DFT results

ωB97X-D3(BJ) predicts that gaseous MoCl5(hmds)⁺ (doublet, rearranged, cation of: (bis(trimethylsilyl)amido)pentachloromolybdenum) (remark: the ion is at best metastable) has an energy of zero-point vibrations of 6.510 eV.

PBEsol on r2SCAN geometries gives interstitially incorporated Ni in amorphous AlN (charge state +1, averaged over cells) (remark: not checked against measurements; a learned potential made the glass; a lower path may be missing) an activation barrier for moving 10 Å from the ground-state site of 2.43 eV.

B3LYP-D4/C-PCM with no outer waters gives [Cu(C9H6NO)(H2O)](aq) (distorted T-shaped, singlet, ligand bound by 1 phenolic O and 1 ring N; ligand, in any protonation state: 8-hydroxyquinolinate) an O–H distance for the bond involving the most positive hydrogen atom of 0.971 Å, a zero-point energy of 403.6 kJ mol⁻¹ and a Cu coordination number of 3.

r2SCAN meta-GGA gives Mg on Hf's site next to interstitial Cu in monoclinic HfO2 in P21/c (charge +1) (remark: such values missed their lab check, which had only other elements) an initial-state Hf 4f core-level binding energy shift relative to the pristine crystal for an atom 3.1 Å from the defect center of 0.28 eV, an initial-state Hf 4f core-level binding energy shift relative to the pristine crystal for an atom 3.4 Å from the defect center of 0.44 eV, an initial-state Hf 4f core-level binding energy shift relative to the pristine crystal for an atom 3.9 Å from the defect center of 0.44 eV and an initial-state Hf 4f core-level binding energy shift relative to the pristine crystal for an atom 4.3 Å from the defect center of -0.02 eV.

HSE06 at r2SCAN's lattice gives O-site N neighboring Ga-site Li (N_{O}–Li_{Ga}) in beta-gallium sesquioxide in C2/m (+2 charge state, on 3-fold oxygen and 4-fold gallium sites, in C1 symmetry) an average distance between the defect N and its 2 neighbouring O atoms in a supercell of 80 lattice sites sampled at a single k-point of 1.331 Å and a length of the shortest Li–O bond at the defect center in a supercell of 80 lattice sites with single-k-point sampling of 1.736 Å.

r2SCAN+rVV10 predicts that the etch step Cl2(g) → Cl (near the surface, with no covalent bond to it) + Cl (on a further Ge), with the surface's Ge-Ge parted (the first reaction of Cl2 near the Ge-Ge back bond of (*Ge)3GeF) on Ge(111), with one F on each top Ge atom (1.25 nm² cell) (remark: its electronic state is in doubt) has a r‡(Cl-Cl), bond cleaved in the reaction of 2.38 Å and a lower bound on the magnitude of the transition-state imaginary frequency of 238 cm^-1.

DD-r2SCAN gives Zr-site Bi (Bi_{Zr}) in monoclinic zirconium(IV) oxide in P2_1/c (total spin moment of 0 μB in the +1 charge state and 1 μB in the 0 charge state) (remark: one charge is never the lowest (negative U); from an extrapolated curve; such barriers missed their lab check, and real ones can be far lower) a classical thermal barrier for electron capture from the 1D configuration-coordinate model, starting charge state +1 of 1.23 eV.

optB88-vdW on rev-vdW-DF2 geometries predicts that an ordered monolayer of the phosphonic acid C7H9O3P (R-PO(OH)2 → RPO3H* + H*, R = benzyl, H* on a surface anion) on unfunctionalized GaN(10-10) (3.04 molecules/nm², 1 per cell) (remark: not checked against measurements; protons moved, so the layer isn't quite the equation's product) has a grafting energy per molecule from the vapour onto the ungrafted surface (favourable when negative) of -5.86 eV.

PBEsol on HSE06 geometries gives Si-site Hf neighboring Si-site Hf (Hf_{Si}–Hf_{Si}) in beta-trisilicon tetranitride (charge -1, spin 1/2, about C1 symmetry, nucleus: Si with 4 N at 1.64 to 1.74 Å, 3.1 Å from the atom with the most spin) a spin density integrated over the atom's Voronoi cell of 0.015 electrons.

r2SCAN meta-GGA gives an O atom (bonded to 2 In, 1 Ga and 1 Zn; 3.35 Å from the defect) at an O vacancy holding two H (charge 0; as two H on metals; the missing O was bonded to 3 In; nearest metals In at 1.9 Å, In at 2.1 Å, In at 2.3 Å, In at 3.1 Å and Ga at 3.4 Å) in a-InGaZnO (In:Ga:Zn = 2:1:1) (remark: such values missed their lab check; a learned potential made the glass) a NQCC C_Q for ¹⁷O of -2.52 MHz and a quadrupole asymmetry parameter η of 0.37.

RPBE on rescaled rev-vdW-DF2 geometries predicts that Nb in place of one Ti atom 2.8 Å below the Si/Ti-terminated C54-TiSi2(131) surface (axes a < b < c) (remark: the same calculation in rev-vdW-DF2 missed its lab check on pure metals) has a substitution energy E_sub (Nb on the Ti site, elemental solid reference states) of -0.07 eV and a segregation energy E_seg with respect to the same type of site at a depth of 4.6 Å (negative if this site is favoured) of -0.01 eV.

optB86b-vdW on r2SCAN geometries predicts that vacancy-mediated Ni diffusion in tantalum diboride in P6/mmm (occupying the Ta lattice site, associated with a missing Ta atom) (remark: not checked against measurements; activation energies built on it missed their lab check) has a barrier to migration parallel to the (001) plane of 4.73 eV, an upper bound on the barrier to 3D long-range migration, E_m of 7.50 eV and an energy of the highest solute–vacancy exchange transition state above the lowest-energy solute–vacancy pair of 4.73 eV.

r2SCAN meta-GGA gives an In atom (neighbours O at 2.07, 2.10, 2.17 and 2.21 Å; H at 1.82 Å; nearest metal Zn at 3.13 Å; 1.82 Å from the defect) at an O vacancy holding two H (charge 0; as two H on metals; the missing O was bonded to 1 In and 3 Zn; nearest metals In at 2.0 Å, Zn at 2.1 Å, Zn at 2.1 Å, Zn at 2.3 Å and In at 3.3 Å) in amorphous In-Zn-O with In:Zn = 1:3 (remark: not checked against measurements; a learned potential made the glass; with the core hole its sign may differ) an In 1s BE shift (initial state only) vs. mean In BE of the defect-free film of 0.06 eV and an In 1s BE shift (initial state only, same atom, defective minus pristine) of 0.60 eV.

RPBE ΔSCF on r2SCAN+rVV10 geometries predicts that a C atom (in C2H5; bonded to 2 H and C, and to 2 Ru of the surface) of reacted ZnEt2 (split into C2H5Zn (on Ru) and C2H5 (on Ru)) on (2×2)-O/Ru(0001) (0.25 ML, hcp hollow) (at a coverage of 0.57/nm²) (remark: not checked against measurements; other products may be lower) has a core-level C 1s binding-energy shift (relative to C bonded to 2 H, C and Zn in gaseous ZnEt2, after adding the adsorbate-free surface's work function) of -0.58 eV.

RPBE predicts that Mo_3 supported on the 0.5 ML (2×1) phase of O chemisorbed in the threefold hollows of W(110) (lowest-energy structure found, surface reactions included) (remark: the same calculation in r2SCAN+rVV10 missed its lab check; it reacts with the surface, and a lower structure may well be missing) has an E_b/n relative to isolated adatoms (positive = attractive) of 1.11 eV.

ωB97M(2) with measured sublimation enthalpies predicts that the reaction Pt(CH3)2(CO)2(g) + 3/2 N2H4(g) → Pt(s) + 2 CO(g) + 2 H2(g) + 3/2 N2(g) + 2 CH4(g) (remark: the same calculation in ωB97M-V missed its lab check) has an enthalpy change of the reaction at 298 K of -2.72 eV.

optB88-vdW on rev-vdW-DF2 geometries predicts that an ordered monolayer of the amine C12H27N (R-NH2 → RNH2*, R = dodecyl) on adsorbate-free Rh(111) surface (4.6 molecules/nm², 2 per cell) (remark: this kind of calculation missed its lab check; such changes were mostly too negative; noisy by about 0.05 eV) has a ΔΦ of -3.14 eV.

ωB97M-V//ωB97X-D3(BJ) predicts that the oxidative addition reaction Rh(Me-amd)(CO)(g) + CH4(g) → RhH(Me-amd)(CH3)(CO)(g) (Me-amd: N,N'-dimethylacetamidinate) (remark: this method missed its lab check on transition metals' reaction enthalpies) has a ΔH_rxn at 298 K of -17.2 kJ mol⁻¹, a free enthalpy of reaction Δ_rG at 100 °C and 1 bar of 32.3 kJ mol⁻¹, a free enthalpy of reaction Δ_rG at 200 °C and 1 bar of 45.8 kJ mol⁻¹, a free enthalpy of reaction Δ_rG at 300 °C and 1 bar of 59.1 kJ mol⁻¹ and a free enthalpy of reaction Δ_rG at 400 °C and 1 bar of 72.2 kJ mol⁻¹.

r2SCAN+rVV10 gives the silicon precursor trisilylamine on pristine Cu(100) (molecularly adsorbed at 0.99 per nm²) (remark: this method missed its lab check; at best metastable, as a reacted form is lower in r2SCAN+rVV10) a binding energy to the surface (negative if bound) of -1.60 eV.

RPBE//r2SCAN+rVV10 predicts that the etch reaction 1/2 Sc2O3(s) + 3 CF3COOH(g) → Sc(CF3COO)3(g) + 1.5 H2O(g) of crystalline Sc2O3 in Ia-3 (remark: only r2SCAN+rVV10 has a lab check's verdict) has an overall energy of reaction per atom etched of 0.16 eV.

r2SCAN meta-GGA gives an O atom (bonded to 4 In; 3.00 Å from the defect) at an O vacancy (charge +2; the missing O was bonded to 3 In; nearest metals In at 2.1 Å, In at 2.2 Å, In at 2.4 Å, In at 2.8 Å and In at 3.3 Å) in In2O3 with an amorphous structure (remark: not checked against measurements; a learned potential made the glass; without the cell's charged background, about 0.2 eV higher per unit of positive charge; with the core hole its sign may differ) an O 1s BE shift (initial state only) vs. mean O BE of the defect-free film of 0.28 eV and an O 1s BE shift (initial state only, same atom, defective minus pristine) of 0.10 eV.

RPBE on rescaled r2SCAN geometries predicts that C bound to the Ru vacancy in Ru-Ti compound RuTi in Pm-3m (C with 1 Ru and 4 Ti neighbors, incl. Ru vacancy formation, μ_C from CH4 with H2 as product, μ_Ru from pure Ru) (remark: not checked against measurements) has a solution energy E_sol excluding zero-point energy of 4.34 eV and a heat of solution with the ZPE correction calculated in r2SCAN of 3.80 eV.

r2SCAN meta-GGA predicts that substitutional In neighboring substitutional Au (In_{Si}–Au_{Si}) in diamond cubic elemental silicon in Fd-3m (most stable geometry for each charge state) (remark: the spin is unsure) has a (0/1−) acceptor level above the valence band of 0.50 eV, a pressure derivative of the (0/-1) level position above the valence-band maximum of -2 meV/GPa and a pressure dependence of the (0/-1) level depth below E_C, d(E_C − E_T)/dP of -15 meV/GPa.

r2SCAN meta-GGA predicts that Si-site P neighboring a C-on-Si antisite (P_{Si}–C_{Si}) in 4H-carborundum (4H structure, charge state -1, at the silicon site coordinated by 4 carbon atoms at 1.88 to 1.89 Å) (remark: such values missed their lab check) has an initial-state C 1s core-level binding energy shift relative to the pristine crystal for an atom 1.5 Å from the defect center of -1.25 eV, an initial-state C 1s core-level binding energy shift relative to the pristine crystal for an atom 1.9 Å from the defect center of 1.32 eV, a mean initial-state C 1s binding energy shift of 2 atoms at 2.1 Å from the defect centre, relative to the pristine crystal of 0.12 eV, a mean initial-state C 1s binding energy shift of 2 atoms at 2.5 Å from the defect centre, relative to the pristine crystal of 0.36 eV, a mean initial-state Si 2p binding energy shift of 2 atoms at 2.8 Å from the defect centre, relative to the pristine crystal of -0.65 eV and an initial-state C 1s core-level binding energy shift relative to the pristine crystal for an atom 2.9 Å from the defect center of 0.10 eV.

r2SCAN meta-GGA predicts that an O atom (bonded to 1 In and 2 Ga; 3.12 Å from the defect) at interstitial H (charge +1; as a hydroxyl; nearest metals Ga at 2.3 Å, Ga at 2.5 Å, In at 2.5 Å, Ga at 2.6 Å and Ga at 3.0 Å) in amorphous In-Ga-O with In:Ga = 1:5 (remark: such values missed their lab check; a learned potential made the glass) has a NQCC C_Q for ¹⁷O of -5.08 MHz and a quadrupole asymmetry parameter η of 0.67.

harmonic transition-state theory on optB88-vdW//rev-vdW-DF2 predicts that SiBr2CH3(a) → CH3(a) + SiBr2(a) at the Si-terminated Mo5Si3(110) surface (remark: the same calculation in rev-vdW-DF2 missed its lab check on barriers) has a base-10 logarithm of the forward reaction rate constant in s⁻¹ at 200 °C of -0.2, a base-10 logarithm of the forward reaction rate constant in s⁻¹ at 300 °C of 2.1, a base-10 logarithm of the forward reaction rate constant in s⁻¹ at 400 °C of 3.7 and a base-10 logarithm of the per-site reverse rate constant in s⁻¹ at 300 °C and unit coverages of 0.6.

HSE06 on r2SCAN geometries predicts that an O atom (bonded to 2 Ga and 1 Zn; 2.60 Å from the defect) at an O vacancy holding one H (charge -1; as H on metal; the missing O was bonded to 1 In and 2 Ga; nearest metals Ga at 1.8 Å, Ga at 2.0 Å, In at 2.5 Å, Zn at 3.3 Å and Ga at 3.4 Å) in a-InGaZnO (In:Ga:Zn = 1:4:1) (remark: such values missed their lab check; a learned potential made the glass; it may ionize in a larger cell; metals trap two of the electrons, and in HSE06 such forms are almost never as stable as charge +1) has a NQCC C_Q for ¹⁷O of 5.55 MHz.

r2SCAN meta-GGA predicts that sphalerite-structure AlN:(Li,Ti) with 8.33 at.% Li and 16.7 at.% Ti relative to all cations (fully relaxed, single Al36Ti8Li4N48 SQS) (remark: the same calculation in HSE06 missed its lab check) has a theoretical E_g (counting any defect levels) of 0.47 eV.

DFT-LDA gives polar orthorhombic (Pca21) HfO2 with Sc on 9.38% of the cation sites and V on 9.38% of the cation sites (stress-free, one quasi-random Hf26Sc3V3O64 cell, uniform polarization reversal through the tetragonal structure) (remark: not checked against measurements; the tetragonal structure is distorted) a polarization switching barrier of 53.9 meV per formula unit, an energy of the polarization-reversed state with respect to the starting state, for a fixed dopant arrangement of 4.4 meV per formula unit and a spontaneous polarization P_s (half the switched charge along c) of 49.4 μC cm⁻².

ωB97M-V/SMD//B3LYP-D4 gives aqueous-phase silicon–nitrogen bond scission by two HF in silicon nitride modeled as the Si(NHSiH3)F2-NHSiH3 cluster (explicit solvation by 3 extra waters, 1 molar etchant in preassociated form, associative channel) (remark: this method missed its lab check; in ωB97M-V/SMD it lies below a neighboring minimum, so is no barrier from that side) a G(TS2) − G(separated reactants) for H transfer at 25 °C of 14.4 kJ mol⁻¹, a ΔG(TS3, H transfer) vs. separated reactants at 25 °C of 9.9 kJ mol⁻¹ and a ΔG(TS4) vs. separated reactants (Si-O formation, 25 °C) of 16.7 kJ mol⁻¹.

PBEsol ΔSCF on r2SCAN+rVV10 geometries predicts that a C atom (in C8H24N4Ta; bonded to 3 H and N; one of 8 alike) of reacted Ta(NMe2)5 (split into C8H24N4Ta (on Mo and O) and C2H6N (on Mo)) on O-covered Mo(110) (0.50 ML, threefold sites, 2×1) (at a coverage of 0.89/nm²) (remark: not checked against measurements; other products may be lower) has a C 1s XPS chemical shift vs. C bonded to 3 H and N in gas-phase Ta[N(CH3)2]5 (adsorbate-free surface work function added) of -0.10 eV.

harmonic transition-state theory on rev-vdW-DF2 predicts that the reaction Al(CH3)2Cl* → Al(CH3)Cl* + CH3* on Al-terminated γ-TiAl(110) precovered with 3.7 CH3CH(CH3)O per nm² (lateral cell area: 1.37 nm²) (remark: this method missed its lab check on clean surfaces' barriers; an adsorbed state may be short-lived; the layer rearranges into a higher form than its reference, and a lower one may exist; the search may have missed a lower arrangement of the layer; no saddle, as the path falls straight to the products; may be too fast, as any rise to the separated fragments isn't counted) has a base-10 logarithm of the forward reaction rate constant in s⁻¹ at 200 °C of 7.1, a base-10 logarithm of the forward reaction rate constant in s⁻¹ at 300 °C of 7.5 and a base-10 logarithm of the forward reaction rate constant in s⁻¹ at 400 °C of 7.8.